DFT-r2SCAN predicts that selenium-doped cubic BN (space group F-43m), 6.25% N-site substitution, 5.3×10²¹ cm⁻³ (periodic array of neutral dopants, at the undoped r2SCAN lattice, no spin-orbit coupling) (remark: not checked against measurements) has a doping-induced valence band edge shift (aligned at the host cores) of 0.313 eV, a fraction of spectral weight preserved at the valence band edge of 82 %, a Se share of the VB edge of 16 %, a shift of the conduction band minimum on doping, referenced to the host atomic cores of -0.390 eV, an unfolded weight at the conduction band edge Ec of 97 % and a fraction of the conduction band edge state on selenium of 10 %.

rev-vdW-DF2 with HSE06 band edges gives cerium incorporated on the indium sublattice in Al3InP4 [P-43m] (an ordered alloy, with the pure elements as reservoirs) (remark: not checked against measurements) an energy of defect formation with the Fermi level at the gap centre of 0.29 eV and an equilibrium charge state for a mid-gap Fermi level of 0.00 e.

ωB97M-V//ωB97X-D3(BJ) gives the gas-phase ligand metathesis Zr(N(CH3)2)4 + Si2H6 → ZrH(N(CH3)2)3 + CH3N(CH3)SiH2SiH3 (remark: not checked against measurements; the saddle lies below the separated products) a H(TS) − H(separated reactants) at 298 K on the singlet (S = 0) surface of 11.9 kJ/mol.

r2SCAN+rVV10 predicts that a slab model of the orthorhombic Pca21 Hf0.5Zr0.5O2 (101) surface (free-standing, 8 cation layers) (polar axis c, Hf and Zr in alternate planes, at -3% biaxial strain, bare) (remark: not checked against measurements; includes the effect of the field from its faces' net charge; it may have no barrier to the lower form; only metastable) has an excess normal force per unit width per face along the 4.89 Å cell edge (positive in tension) of -0.44 N/m, an excess in-plane normal force per unit width per face perpendicular to the 4.89 Å cell edge (positive in tension) of 6.09 N/m and a magnitude of the excess shear stress per face along the 4.89 Å cell edge of 0.15 N/m.

PBEsol on HSE06 geometries predicts that aluminum incorporated on the silicon sublattice complexed with boron incorporated on the silicon sublattice in beta-trisilicon tetranitride (charge -1, spin 1/2, about Cs symmetry, nucleus: N with 1 B at 1.59 Å and 2 Si at 1.73 Å, 2.58 Å from the atom with the most spin, mean of 2 alike) has an isotropic ¹⁴N hfcc of 3.66 MHz, a ¹⁴N anisotropic hyperfine constant b (A∥ = a + 2b) of 2.23 MHz, a ¹⁴N nuclear quadrupole coupling constant of -2.30 MHz and a Voronoi atomic spin population ρ of 0.041 electrons.

DFT-HSE06 gives Pb_Ga in free-standing monolayer GaS (remark: such sites, shapes and spins missed their lab check) a net spin polarization N_↑ − N_↓ in the +1 charge state of 0.0 μ_B, a nearest-neighbor distance of the Pb atom (to S) in the +1 charge state of 2.57 Å, a Bader charge of the Pb atom in charge state +1 of 0.83 e, a net spin polarization N_↑ − N_↓ in the 0 charge state of 1 μ_B, a nearest-neighbor distance of the Pb atom (to S) in the 0 charge state of 2.63 Å and a Bader charge of the Pb atom in charge state 0 of 0.80 e.

rev-vdW-DF2 predicts that Al(N(CH3)2)3 adsorbed on Al-terminated RuAl(100) precovered with 6.2 CO per nm² (1.61 nm² cell) (remark: this method missed its lab check on clean surfaces; an adsorbed state may be short-lived) has an adsorption energy (negative values indicate binding) of -0.69 eV.

DFT (LDA) gives monoclinic (P21/c) HfO2 with Mg on 6.25% of the cation sites and Mo on 6.25% of the cation sites (stress-free, one quasi-random Hf28Mg2Mo2O64 cell) (remark: not checked against measurements) a smallest pseudocubic lattice constant of 5.032 Å, a pseudocubic lattice parameter bpc, with apc ≤ bpc ≤ cpc of 5.120 Å and a largest of the three pseudocubic cell lengths of 5.198 Å.

binary-encounter-Bethe (BEB) theory on G0W0 levels//ωB97X-D3(BJ) predicts that gaseous TeO2F2 (name: difluorodioxotellurium) (remark: not checked against measurements) has an E(σ_max) for electron-impact ionization of 101 eV.

HSE06 on r2SCAN geometries predicts that an O atom (bonded to 3 Ga; to 1 In and 3 Ga without the defect; 3.93 Å from the defect) at an O vacancy (charge 0; the missing O was bonded to 1 In and 2 Ga; nearest metals In at 1.4 Å, Ga at 1.5 Å, Ga at 2.5 Å, In at 3.4 Å and Ga at 3.6 Å) in amorphous ternary oxide containing indium and gallium in a mole ratio of 1 to 5 (remark: such values missed their lab check; a learned potential made the glass) has a ¹⁷O QCC (C_Q) of 5.77 MHz.

HSE06-D3(BJ)//r2SCAN+rVV10 predicts that the etch step (*Ge)GeCl3 + HF(g) → *GeH + GeCl3F(g) (HF breaking the last Ge-Ge back bond; once the site has reacted with 2 Cl2) on Ge(100)-(2×1), with one Cl on each dimer atom (1.28 nm² cell) (remark: includes the strain of a crowded layer; its k-points omit Γ, so the gap may be too wide) has a calculated thin-slab bandgap (before the etch step, surface states included) of 1.69 eV, a slab valence band maximum (VBM) including surface states, relative to vacuum, before reaction of -6.86 eV and an E_LUMO (slab, before reaction, vs. vacuum) of -5.17 eV.

PBEsol on r2SCAN geometries gives Ir_{i} migration in hafnium(III) nitride [Fm-3m] (remark: not checked against measurements) a barrier to long-range 3D migration of 1.28 eV, a formation energy of the highest transition state for Ir migration, referenced to bulk Ir of 10.70 eV, a ΔE (true interstitial − most stable form, on a host atom's site) of 1.00 eV and an interstitial migration energy Em along a path that never takes a substitutional site of 0.28 eV.

DFT-r2SCAN gives an In atom (bonded to 6 O; 3.96 Å from the defect) at interstitial H (charge +1; as a hydroxyl; nearest metals In at 2.6 Å, In at 2.7 Å, In at 3.1 Å, In at 3.3 Å and In at 3.4 Å) in non-crystalline In2O3 (remark: such values missed their lab check, which had only other elements; a learned potential made the glass; includes a lasting rearrangement of the glass) a C_Q(¹¹⁵In) of -183 MHz and a quadrupolar asymmetry parameter ηQ of 0.77.

r2SCAN+rVV10 predicts that monoclinic P21/c Hf0.5Zr0.5O2 co-doped with Sc (12.5%) and W (6.25%) on the cation sublattice (stress-free, one quasi-random Hf13Zr13Sc4W2O64 cell) (remark: not checked against measurements) has a calculated energy band gap (counting any defect levels) of 2.77 eV.

HSE06-D3(BJ)//r2SCAN+rVV10 predicts that the reaction ZrBr3* + F* + SiBr4(g) → ZrBr4* + SiFBr3(g) at the added Zr atom (originally bonded to 6 F) on β-ZrF4(100) with one added ZrF4 unit (1.54 nm² cell) (remark: not checked against measurements; a state may be metastable) has a reaction energy ΔE for taking up the ligand of -0.08 eV.

rev-vdW-DF2 predicts that the reaction Ir(Me-amd)(CO)2* → Ir(Me-amd)(CO)* + CO* on Ir(111) precovered with 7.4 Si per nm² (1.61 nm² cell, Me-amd: N,N'-dimethylacetamidinate) (remark: the barrier may be far too high, as the path may not begin at the reactant's lowest pose) has an Ir-C separation at the saddle point for the dissociating bond of 2.41 Å, a ν‡ (magnitude of the imaginary frequency, fixed slab) of 103 cm^-1, a net atomic Bader charges summed over the adsorbate in the transition state of -0.97 e and a zero-point vibrational energy correction to the forward reaction barrier of -0.07 eV.